{"compound": "hexagonal SrNi2Zn3", "space_group": "P6/mmm", "system": "substitutional Pt impurity at the Ni site (PtNi), 1 in 12", "method": "DFT (PBEsol)", "N(E) within ~0.4 eV of EF [states/eV per atom]": 0.495}
{"compound": "tetragonal Ti2NbSn", "space_group": "P42/mmc", "system": "substitutional As impurity at the Sn site (AsSn), 1 in 8", "method": "DFT (LDA)", "N(E) within ~0.4 eV of EF [states/eV per atom]": 1.359}
{"compound": "HfZr2VTe8", "space_group": "P2/m", "system": "neutral Te vacancy (site 2 of 4), 24-atom cell", "method": "rVV10", "N(E) within ~0.4 eV of EF [states/eV per atom]": 0.587, "spin polarization P close to the Fermi level [%]": 37.50, "net magnetic moment of the simulation cell (spin only) [Bohr magnetons]": 4.131, "maximum local spin moment [Bohr magnetons]": 1.720}
{"compound": "hexagonal Mg3AlB8", "space_group": "P6/mmm", "system": "neutral antisite B on the Al sublattice (BAl), 48-atom cell", "method": "DFT (r2SCAN)", "N(E) within ~0.4 eV of EF [states/eV per atom]": 0.188}
{"compound": "monoclinic Nb5W2Mo5", "space_group": "C2/m", "method": "rev-vdW-DF2", "N(E) within ~0.4 eV of EF [states/eV per atom]": 0.608}
{"compound": "cubic VIrCoAl", "space_group": "F-43m", "method": "r²SCAN+rVV10", "N(E) within ~0.4 eV of EF [states/eV per atom]": 0.387, "maximum local spin moment [Bohr magnetons]": 1.574}
{"compound": "tetragonal MgRh4Al3", "space_group": "P4/mmm", "system": "neutral He interstitial (He_i), 32-atom cell", "method": "DFT (r2SCAN)", "N(E) within ~0.4 eV of EF [states/eV per atom]": 0.188}
{"compound": "orthorhombic Ti3Nb2VN6", "space_group": "Pmm2", "system": "substitutional Sb impurity at the Nb site (Sb_Nb) (site 1 of 2), 1 in 8", "method": "DFT (PBEsol)", "N(E) within ~0.4 eV of EF [states/eV per atom]": 0.465}
{"compound": "tetragonal BaGa", "space_group": "I4/mmm", "system": "substitutional Sn impurity at the Ga site (SnGa), 25% Sn", "method": "DFT (r2SCAN)", "remark": "doubtful: the cells may differ in a second way, such as a distortion that only some of them made, so their differences needn't come from the stated change", "N(E) within ~0.4 eV of EF [states/eV per atom]": 0.601}
{"compound": "triclinic CaCu2Sb2O4Se2", "space_group": "P-1", "method": "BEEF-vdW", "N(E) within ~0.4 eV of EF [states/eV per atom]": 0.375}
{"compound": "Ba4Co4Si3Ge", "space_group": "I4mm", "method": "DFT (PBEsol)", "N(E) within ~0.4 eV of EF [states/eV per atom]": 0.750, "excess enthalpy over a mechanical mixture of P4/nmm BaCoSi and P4/nmm BaCoGe [meV/atom]": 0.349}
{"compound": "AgSeO3", "system": "neutral vacancy on the Se sublattice (VSe) in a sheet, 20-atom cell", "method": "HISS", "N(E) within ~0.4 eV of EF [states/eV per atom]": 0.022}
{"compound": "YIrAsO", "space_group": "P4/nmm", "method": "r²SCAN+D3(BJ)-ATM+SOC", "N(E) within ~0.4 eV of EF [states/eV per atom]": 0.287}
{"compound": "trigonal Ta4Nb4CN3", "space_group": "P3m1", "method": "TASK", "N(E) within ~0.4 eV of EF [states/eV per atom]": 0.384}
{"compound": "9R-barium ruthenate", "system": "substitutional F impurity at the O site (FO) (site 2 of 2), 1 in 18", "method": "DFT (PBEsol)", "N(E) within ~0.4 eV of EF [states/eV per atom]": 0.546}
{"compound": "trigonal Cr2NbMoN4", "space_group": "P3m1", "method": "BEEF-vdW", "N(E) within ~0.4 eV of EF [states/eV per atom]": 0.578}